Calculated properties

AlAsS3Se (space group P1) / LDA / electron effective mass: 0.52 m_0
Mg3Ru2Ag (space group P4/mmm) / r2SCAN / ΔH_f: 0.0 eV atom⁻¹
La2Rh4FeNiB2 (space group I4/mmm) / r2SCAN (remark: without LO-TO splitting) / highest phonon wavenumber at q = 0 (without LO–TO splitting): 587 1/cm
W2MoRu (space group Fm-3m) / vdW-DF-C09 / N(E) within ~0.2 eV of E_F: 1.109 states/eV per atom / ⟨v_F⟩: 3.857 10⁵ m/s / modulus of rigidity (Hill average): 99.35 GPa / aggregate Young's modulus Y (VRH): 269.2 GPa / C11: 404.8 GPa / C12: 260.7 GPa
CsRb2Na3Bi2 (space group R-3m) / r2SCAN (remark: doubtful) / harmonic mean of the directional hole effective masses: 1.003 m_0
wurtzite-derived zinc silicon nitride / HSE06 / theoretical band gap: 4.9 eV
Na2HfAs2 (space group P-3m1) / PET-OMat-S (machine-learned potential) / C44: 30.17 GPa / ν_H: 0.207 / longitudinal sound speed in the polycrystalline material: 3.230 km/s / polycrystalline transverse sound velocity: 1.962 km/s / Debye temperature Θ_D from the average sound velocity: 225.5 K
RbCaSbI6 (space group P312), +0.75% biaxial strain in the (0001) plane / r2SCAN / theoretical direct band gap: 2.807 eV
cobalt monoboride (CoB) (space group Pnma), +3% shear strain between [001] and [010] / PBEsol / lowest zone-center optical phonon frequency (negative if imaginary): 203.2 1/cm
BaCu2HfS4 (space group I222), +2.4% uniaxial strain along [100], other dimensions held / r2SCAN / lowest zone-center optical phonon frequency (negative if imaginary): 30.02 1/cm / mean clamped-ion dielectric constant: 5.718 / polarization-averaged long-wavelength refractive index: 2.391
Sc6O (space group P-31m), -4.5% uniaxial strain along [0001], other dimensions held / HSE06 / lowest zone-center optical phonon frequency (negative if imaginary): 162.6 1/cm
Cu4AlGaS6 (space group Cm) / r2SCAN / a-axis length: 6.468 Å / lattice parameter b: 11.16 Å / lattice constant c: 6.467 Å / calculated density: 4.143 g/cm³ / ⟨d_NN⟩: 2.258 Å / conventional unit cell angle β: 111.1 degrees